Calculated properties

Crystal  Space group  Functional  Result
Ca6RhCu3Zn2As6  P-62m  HSE06  density 4.97 g/cm³; energy above competing phases 63 meV/atom
monoclinic Al2MnO5  Cc, #9  r²SCAN  density 4.37 g/cm³; energy above competing phases 26 meV/atom; cohesive energy 5.87 eV/atom